DFT results

Within DD-RSH-CAM, a substitutional Au impurity at the Zr site (AuZr) in polar orthorhombic zirconium oxide is found to have an emission FWHM at room temperature for hole capture in charge state -2 of 0.74 eV.